Simulation summary

Task: estimate the r²SCAN result for an In atom (bonded to 5 O at 2.11 to 2.24 Å) in low-density non-crystalline InGaZnO4 (mass density 4.75 g/cm³) (no defects, quench #8) (remark: such values missed their lab check, which had only other elements; a learned potential made the glass).
Answer: ¹¹⁵In NMR quadrupolar coupling parameter C_Q 206 MHz and EFG asymmetry parameter η 0.44